Calculated properties

Crystal	Symmetry	Functional	Mean bond length between the Hf site and its 16 nearest neighbours [Å]
LaHfFe₄Si₄	C2/m	PBE	3.048